Simulation summary

HSE06 run on monoclinic HfO2 (P21/c), Na on Hf's site, net spin 1 μB at charge 0 and 0 μB at charge -1, in a metastable form at charge 0 (remark: such energies were too low in their lab check) finished: photon energy of vertical emission on electron capture at charge 0, if radiative = 3.23 eV
DD-r2SCAN run on 4H-SiC, boron replacing carbon, at a cubic (k) C lattice site, total spin moment 2 μB in the +1 charge state and 1 μB in the 0 charge state (remark: such values missed their lab check) finished: photon energy of vertical emission on electron capture at charge +1, if radiative = 2.89 eV, E_opt (vertical), hole photoionization to the valence band from charge +1 = 0.61 eV
DD-r2SCAN run on alpha-quartz SiO2, chromium replacing silicon, total spin moment of 3 μB in the -1 charge state and 4 μB in the -2 charge state, with a metastable structure in the -2 charge state (remark: such values missed their lab check) finished: photon energy of vertical emission on electron capture at charge -1, if radiative = 0.14 eV, vertical defect-to-conduction-band transition energy, initial charge -2 = 3.34 eV, vertical emission energy for radiative hole capture at charge state -2 = 7.24 eV, E_opt (vertical), hole photoionization to the valence band from charge -1 = 10.44 eV
DD-r2SCAN run on beta-Si3N4, zinc replacing silicon, overall spin moment 1 μB when the defect charge is -1, 0 μB when it is -2 (remark: such values missed their lab check) finished: photon energy of vertical emission on electron capture at charge -1, if radiative = 3.90 eV, vertical defect-to-conduction-band transition energy, initial charge -2 = 5.72 eV, vertical emission energy for radiative hole capture at charge state -2 = 1.23 eV, E_opt (vertical), hole photoionization to the valence band from charge -1 = 3.05 eV
HSE06 run on InGaZnO4 (#10), indium vacancy defect, ordered cation arrangement, at the In site with 6 O nearest neighbours, mean distance 2.19 Å, net magnetization 1 μB in charge state 0 and 2 μB in charge state -1, metastable structure in charge state 0 (remark: may be a broken-symmetry spin state; one charge is never the lowest (negative U); such energies were too low in their lab check) finished: photon energy of vertical emission on electron capture at charge 0, if radiative = 1.18 eV, E_opt (vertical), hole photoionization to the valence band from charge 0 = 1.84 eV
DD-r2SCAN run on beta-Ga2O3, oxygen divacancy, O sites with 3 Ga ligands, mean bond length 1.91 Å, and 3 Ga ligands, mean bond length 1.87 Å, net spin moment 1 μB when the charge is +1 and 0 μB when it is 0, metastable geometry at charge 0 (remark: one charge is never the lowest (negative U); the host also self-traps holes; such values missed their lab check) finished: vertical emission energy for radiative hole capture at charge state 0 = 2.45 eV, E_opt (vertical), hole photoionization to the valence band from charge +1 = 5.32 eV
HSE06 run on corundum (Al2O3), bromine replacing oxygen, overall spin moment 0 μB when the defect charge is +5, 1 μB when it is +4 (remark: it has rearranged away from the named sites; one charge is never the lowest (negative U); an unsure charge correction; such energies were too low in their lab check) finished: photon energy of vertical emission on electron capture at charge +5, if radiative = 4.71 eV, E_opt (vertical), hole photoionization to the valence band from charge +5 = 3.41 eV
DD-r2SCAN run on C (Fd-3m), Ge on C's site next to a vacancy of C, net spin 1 μB at charge +1 and 2 μB at charge 0 (remark: such values missed their lab check) finished: photon energy of vertical emission on electron capture at charge +1, if radiative = 5.08 eV, vertical defect-to-conduction-band transition energy, initial charge 0 = 5.21 eV, vertical emission energy for radiative hole capture at charge state 0 = 0.37 eV, E_opt (vertical), hole photoionization to the valence band from charge +1 = 0.50 eV